| crystal | space group | case | functional | density of states within about 0.2 eV of the Fermi level [states/eV per atom] |
|---|---|---|---|---|
| orthorhombic Al<sub>3</sub>RhIr<sub>2</sub> | No. 65 | biaxially strained by +2% in the (001) plane | PBEsol+SOC | 0.387 |